Simulation summary

At the ωB97X-D3(BJ) level, the product complex of the gas-phase ligand exchange Zr(N(CH3)2)4 + Al(CH3)3 → Zr(N(CH3)2)3(CH3) + Al(N(CH3)2)(CH3)2 (singlet) shows a Zr-N internuclear distance for the bond broken in going from reactants to products of 2.41 angstrom, a bond order (Mayer) of the Zr–N bond broken on going from reactants to products of 0.35, an Al-C internuclear distance for the bond broken in going from reactants to products of 4.14 angstrom, a bond order (Mayer) of the Al–C bond broken on going from reactants to products of 0.00, a Zr–C separation for the bond created by the reaction of 2.25 angstrom and a Mayer bond order of the Zr–C bond formed in the reaction of 1.14.